{"compound": "4H-carborundum", "system": "pair made of scandium on the silicon site and carbon on the silicon site (Sc(Si)–C(Si)), 4H polytype, charge -1, C1 symmetry, local vibrational mode: the 2nd highest of 5, mostly of atoms other than the defect's C, in a phonon gap", "method": "r²SCAN", "mode KE fraction on C at 1.71 Å from the defect C (maximum over 2 such atoms)": 0.21, "fraction of the mode's kinetic energy on one C atom 1.65 Å from the defect C atom": 0.20, "E_kin(atom)/E_kin(mode) for C at 1.71 Å from the defect C (smaller ratio of 2 such atoms)": 0.06}
{"compound": "hexagonal gallium mononitride", "system": "pair made of magnesium on the gallium site and lithium on the gallium site (Mg(Ga)–Li(Ga)), charge -1, C1 but nearly Cs symmetry, local vibrational mode: the 5th highest of 5, in a phonon gap", "method": "r²SCAN", "proportion of the vibrational mode's kinetic energy localised on the lithium of the defect": 0.46, "kinetic energy fraction of the mode localized on a Mg atom near the defect": 0.10, "mode kinetic energy fraction on N at 2.01 Å from the defect's Li": 0.09, "vibration angle of the defect's Li atom with respect to the c-axis [deg]": 67}